Simulation summary

HSE gives TbBiV2O8 (I-4m2) (remark: 4f moments left out) a magnetic moment per atom of 0.00 Bohr magnetons per atom. r²SCAN gives V3KO7 (Pmmn) (remark: the magnetic order is undecided) a magnetic moment per atom of 0.18 Bohr magnetons per atom.